Na2InAlGe4 (Cc), (110) facet
functional: r2SCAN+rVV10
remark: may be polar
surface energy: 0.82 J/m2

TiMoRe2 (R3m)
functional: r2SCAN meta-GGA
energy above the lowest-energy combination of other phases: 27 meV atom⁻¹
N(E_F): 0.43 per eV per atom